DFT results

Formula & Symmetry & Case & Functional & Result \\
\hline
Al$_{8}$NiY$_{2}$ & #123 & - & r2SCAN+rVV10 & electronic density of states near the Fermi level (within about 0.4 eV) 0.289 states/eV per atom \\
MgMnO$_{6}$PbZn & #146 & - & PBEsol & energy of mixing ΔE$_{mix}$ (reference states: Mg$_{2}$PbMnO$_{6}$ and Zn$_{2}$PbMnO$_{6}$, both in space group R3) 6.554 meV per atom; Poisson's ratio (Hill) 0.316; isotropic aggregate V$_{P}$ 6.218 km s⁻¹; polycrystalline shear wave velocity 3.225 km s⁻¹; Debye temperature (elastic) 485.5 K \\
Bi$_{2}$Pd$_{4}$Sr & #140 & neutral hydrogen at an interstitial site, 28-atom cell, chemical potentials of the pure elements & r2SCAN & E$_{f}$ 0.47 eV \\
CoGe$_{2}$La(001) slab & #63 & t$_{film}$ = 12.6 Å & r2SCAN & mean nearest-neighbour (NN) spacing 2.548 angstrom; slab thickness between the outermost nuclei 10.74 angstrom; separation of the closest pair of atoms 2.319 angstrom \\
Ga$_{2}$In$_{3}$Sn$_{2}$(110) slab & #12 & t$_{film}$ = 9.1 Å & LDA (VWN) & theoretical electronic band gap 0.00 eV \\
Co8Al & I4/mmm & (100) surface, 11.1 Å film & HSE06 & electronic density of states near the Fermi level (within about 0.2 eV) 0.230 states/eV per atom; spin polarization near E$_{F}$ -0.91 %; largest atomic spin magnetic moment 2.097 μ_B \\
As$_{3}$Nb$_{4}$P$_{3}$Ta$_{2}$ & #8 & tungsten on the niobium site (site 1 of 4), on 1 of 12 sublattice sites & PET-OMat-S (machine-learned potential) & substitutional energy 1.36 eV \\
ilmenite-type MgGeO3 & R-3 & Ti substituting for Ge, 1 in 8 & MACE-MPA-0 (machine-learned potential) & substitutional energy -3.89 eV \\
CdHgZn2Te4 & Amm2 & neutral Te interstitial, 32-atom cell, from the pure elements & r2SCAN+rVV10 & E$_{f}$ 2.12 eV \\
AgAuZr$_{2}$ & #139 & - & SG4 & electronic density of states near the Fermi level (within about 0.4 eV) 0.929 states/eV per atom \\
Ca2Pt3Zn & R-3m & neutral Pt vacancy, 24-atom cell & SOGGA11 & electronic density of states near the Fermi level (within about 0.4 eV) 0.386 states/eV per atom \\
ordered ZnS$_{0.625}$Se$_{0.375}$ & #160 & - & r2SCAN & theoretical max. energy gap near E$_{F}$ 1.974 eV; theoretical electronic gap between occupied and empty levels 1.974 eV \\